formula & space group & system & method & remark & Debye temperature (elastic) [K] \\
\hline
monoclinic Ge$_{4}$VW & C2/m & - & GGA-PBEsol & - & 492.7 \\
orthorhombic AgNiSn$_{8}$ & C222 & - & r²SCAN & - & 202.6 \\
rhombohedral N$_{2}$ScZr & R$\bar{3}$m & - & GGA-PBEsol & - & 790.6 \\
monoclinic Mg$_{4}$PbSe$_{3}$Te$_{2}$ & Cm & - & GGA-PBEsol & - & 145.3 \\
cubic CuInSn & F$\bar{4}$3m & - & GGA-PBEsol & - & 217.2 \\
tetragonal CsMg$_{2}$RbSb$_{2}$ & P4mm & - & GGA-PBEsol & - & 177.9 \\
monoclinic As$_{2}$GaIn$_{5}$Sb$_{4}$ & C2 & - & GGA-PBEsol & - & 212.4 \\
orthorhombic CsLiO$_{6}$Ta$_{2}$ & Pmm2 & - & GGA-PBEsol & doubtful & 426.1 \\
tetragonal BiCaMg$_{2}$N & P4/mmm & - & PET-OMAD-S (machine-learned potential) & - & 388.1 \\
tetragonal AgAuSr$_{2}$ & P4/mmm & - & HSE & - & 163.9 \\
Cu2MnGeS4 & I-4 & - & PET-OMat-S (machine-learned potential) & - & 325.6 \\
monoclinic K$_{2}$Na$_{2}$O$_{4}$Pb & C2/m & - & GGA-PBEsol & - & 315.2 \\
monoclinic AlAs$_{3}$GaIn$_{2}$Sb & Cm & - & LDA & - & 274.8 \\
Al4AsP3 & Pmm2 & - & MACE-MPA-0 (machine-learned potential) & - & 479.1 \\
Ba4Au2AsP & P2/m & - & GGA-PBEsol & - & 153.8 \\
cubic Ca$_{2}$GeO$_{6}$Si & Fm$\bar{3}$m & - & rigid-ion Morse (force field) & - & 771.0 \\
trigonal HInSnSr & P3m1 & - & GGA-PBEsol & - & 253.6 \\
tetragonal ordered Li$_{3}$Sb$_{0.5}$As$_{0.5}$ & P4/mmm & (1,1) superlattice & GGA-PBEsol & - & 406.6 \\
NaGeNO & Pmmn & - & HSE & - & 660.6 \\
tetragonal Al$_{4}$As$_{2}$SeSn & I$\bar{4}$2m & - & GGA-PBEsol & - & 323.8 \\
orthorhombic In$_{3}$PSb$_{2}$ & Imm2 & - & LDA & - & 225.7 \\
orthorhombic TaW$_{5}$ & Cmmm & - & GGA-PBEsol & - & 359.3 \\
monoclinic In$_{3}$S$_{5}$Sc$_{2}$TeY & Cm & - & GGA-PBEsol & - & 216.1 \\
orthorhombic Al$_{4}$CdRu$_{3}$ & Pmmm & - & GGA-PBEsol & - & 454.8 \\